DFT results

formula	system	theory	Cl-H bond length within the adsorbate [Å]
HCl adsorbed on Si-terminated NbSi$_{2}$(10$\bar{1}$2) precovered with 5.2 Cl per nm²	surface cell area 1.53 nm²	rev-vdW-DF2	1.31